Simulation summary

At the r²SCAN level, tetragonal MnZn2Al [P4/mmm, No. 123] shows a log moment slope with log volume of 0.87 and a hydrostatic bulk modulus of 104 GPa. At the r2SCAN+rVV10 level, monoclinic CsLiTlBr3 [P21/m, No. 11] shows a band centre from the valence band top (filled shells, Br 4p) of -1.58 eV.